Computed values

compound	symmetry	system	functional	remark	result
beta-Ga2O3	-	N(i) center, charge -1, on the O site with 3 Ga at 1.84 to 1.94 Å, atom: O with 1 N at 1.44 Å and 2 Ga at 1.98 Å, part of the defect	r2SCAN ΔSCF	such values missed their lab check	O 1s core-level binding energy shift relative to the average over O sites in the perfect crystal -0.33 eV; O 1s BE shift due to initial-state effects, relative to the pristine bulk value averaged over O sites -0.59 eV; final-state contribution to the O 1s core-level shift relative to the average over O sites in the perfect crystal 0.26 eV
a-InGaZnO4	-	O atom (neighbours Zn at 1.89 Å (which has 4 O), Ga at 1.97 Å (4 O), In at 2.37 Å (6 O), In at 2.37 Å (6 O); 1.89 Å from the defect) at an O vacancy (charge 0; the missing O was bonded to 1 In and 2 Ga; nearest metals Ga at 1.6 Å, Ga at 1.8 Å, In at 2.3 Å, Zn at 2.9 Å and Zn at 3.0 Å)	HSE06 ΔSCF on r2SCAN geometries	not checked against measurements; a learned potential made the glass	O 1s BE shift vs. mean O BE of the defect-free film -0.26 eV
HfO2/SiO2 on strained Si0.75Ge0.25(001) lattice-matched in plane to Si	-	O atom (bonded to 2 Si at 1.63 to 1.67 Å with an angle of 141°; 3.4 Å from the defect's centre; 1.0 Å into the amorphous SiO2 from the Si0.75Ge0.25/SiO2 interface at the channel's upper face) at a Si dangling bond (backed by two Si and one Ge) (charge 0; spin moment 1 μB; 0.5 Å into the Si0.75Ge0.25 from the Si0.75Ge0.25/SiO2 interface at the channel's upper face) in a stack	HSE06 ΔSCF	atoms' shifts narrowly missed their lab check; one small model of the interface; the alloy is an ordered stand-in; the mean of any spin-split line	ΔBE of O 1s (reference: mean line inside the a-SiO2 on top of the channel, defect absent) -0.70 eV
amorphous In-Ga-Zn oxide (In:Ga:Zn = 4:2:3)	-	O atom (neighbours Ga at 1.93 Å (which has 3 O), In at 2.07 Å (4 O), In at 2.09 Å (5 O), Zn at 2.21 Å (5 O); 2.95 Å from the defect) at an O vacancy holding one H (charge +1; as H on metal; the missing O was bonded to 1 In, 1 Ga and 1 Zn; nearest metals Ga at 1.9 Å, Zn at 2.3 Å, In at 2.6 Å, Zn at 3.0 Å and In at 3.5 Å)	r2SCAN ΔSCF	not checked against measurements; a learned potential made the glass; without the cell's charged background, about 0.2 eV higher per unit of positive charge	O 1s BE shift vs. mean O BE of the defect-free film 0.49 eV
pristine W(110)	-	O atom (bonded to 3 W of the surface) of adsorbed atomic O, coverage 0.88 per nm²	RPBE ΔSCF on r2SCAN+rVV10 geometries	not checked against measurements	XPS chemical shift of O 1s vs. O bonded to 2 H in H2O(g) (adsorbate-free surface work function added) -4.60 eV
amorphous In-Ga-Zn oxide (In:Ga:Zn = 2:2:1)	-	O atom (of a hydroxyl; neighbours Ga at 1.97 Å (which has 5 O), Zn at 2.08 Å (4 O), In at 2.32 Å (3 O); H at 0.987 Å; 0.99 Å from the defect) at interstitial H (charge -1; as a hydroxyl; nearest metals Ga at 2.4 Å, Zn at 2.4 Å, Ga at 2.6 Å, In at 2.8 Å and Zn at 2.9 Å)	HSE06 ΔSCF on r2SCAN geometries	a learned potential made the glass; it may ionize in a larger cell; metals trap two of the electrons, and in HSE06 such forms are almost never as stable as charge +1; without the cell's charged background, about 0.2 eV higher per unit of positive charge	O 1s BE shift vs. mean O BE of the defect-free film 1.70 eV
sapphire (Al2O3)	-	W(i) center, charge 0, atom: O with 4 Al at 1.85 to 2.21 Å and 1 W at 2.20 Å, 2.2 Å from the defect	r2SCAN ΔSCF	such values missed their lab check	O 1s core-level shift relative to the perfect crystal -0.37 eV; initial-state component of the oxygen 1s XPS chemical shift, referenced to the defect-free host 0.10 eV; final-state term of the O 1s CLS (referenced to the defect-free bulk) -0.47 eV
monoclinic HfO2	P21/c	S on O's site next to a vacancy of O, charge +2, on the O site with 3 Hf at 2.04 to 2.14 Å, atom: O with 4 Hf at 2.12 to 2.33 Å, 2.3 Å from the defect	r2SCAN ΔSCF	such values missed their lab check	O 1s BE shift referenced to the same crystallographic site in the pristine host 0.81 eV; O 1s core-level binding energy shift relative to the average over O sites in the perfect crystal 1.05 eV; O 1s BE shift due to initial-state effects, relative to the same lattice site in the pristine bulk 0.87 eV; final-state relaxation contribution to the O 1s BE shift from the perfect-lattice value at the same site -0.06 eV